rev-vdW-DF2 predicts that hexafluorobutadiene adsorbed on Ru(0001), with a full layer of H in fcc hollows (coverage 0.99 per nm², reacted: C4HF6 (with H from the surface, on Ru), 1 C-F bond opened and 1 C-F bond formed) (remark: not checked against measurements; other products may be lower) has an energy change on reactive adsorption of the gas-phase molecule (negative if exothermic) of -1.44 eV.

ωB97M-V//r2SCAN+rVV10 gives butanal adsorbed on amorphous SiO2 with 4.1 OH per nm² (coverage 0.69 per nm², reacted: its O on 1 Si, 1 of its C on 1 O, inserted into a surface bond, and in the surface 1 Si-O bond opened) (remark: the same calculation in r2SCAN+rVV10 missed its lab check; one small patch, and a learned potential made the glass; the surface is metastable, as it has a lower form; other products may be lower) an energy change on reactive adsorption of the gas-phase molecule (negative if exothermic) of -1.58 eV.

HSE06-D3//r2SCAN+rVV10 gives SiH3(NMe2) adsorbed on bare monoclinic HfO2(001) (coverage 0.95 per nm², reacted: split into SiC2H8N (on Hf and O) and H (on Hf), 1 Si-H bond opened) (remark: not checked against measurements; the surface is metastable, as it has a lower form; other products may be lower) an energy change on reactive adsorption of the gas-phase molecule (negative if exothermic) of -3.14 eV.

RPBE-D3//r2SCAN+rVV10 predicts that HfCl4 adsorbate on the clean (110) face of rutile-structured TiO2 (coverage 0.87 per nm², reacted: split into HfCl3 (on O and Ti) and Cl (on Ti), 1 Hf-Cl bond opened) (remark: not checked against measurements; depends on the slab's thickness; other products may be lower) has an energy change on reactive adsorption of the gas-phase molecule (negative if exothermic) of -2.30 eV.

rev-vdW-DF2//r2SCAN+rVV10 predicts that F2 on amorphous Al2O3 bearing 7.2 nm⁻² F (coverage 0.90 per nm², reacted: split into 2 × F (on Al), 1 F-F bond opened) (remark: not checked against measurements; one small patch, and a learned potential made the glass; the surface is metastable, as it has a lower form; other products may be lower) has an energy change on reactive adsorption of the gas-phase molecule (negative if exothermic) of -3.08 eV.

r2SCAN+rVV10 predicts that HCl adsorbed on bare β-Ga2O3(010) (coverage 0.73 per nm², reacted: split into Cl (on Ga) and H (on O), 1 Cl-H bond opened) (remark: not checked against measurements; the surface is metastable, as it has a lower form; other products may be lower) has an energy change on reactive adsorption of the gas-phase molecule (negative if exothermic) of -2.92 eV.

RPBE-D3//r2SCAN+rVV10 gives SiH2I2 adsorbed on the clean, buckled-dimer Si(100)-p(2×2) surface (coverage 0.85 per nm², reacted: split into SiH2I (on Si) and I (on Si), 1 I-Si bond opened) (remark: the same calculation in r2SCAN+rVV10 missed its lab check; other products may be lower) an energy change on reactive adsorption of the gas-phase molecule (negative if exothermic) of -2.68 eV.